trigonal Zn7Rh2 [P-31m, No. 162] | r2SCAN meta-GGA | atomic volume 13.9 Å3/atom
W3Mo [Ama2] | PBEsol+DMFT | largest persistent d-electron local moment in the paramagnet 0.050 μ_B | maximum short-time (τ = 0) d-shell moment 1.731 μ_B | m*/m_band 1.029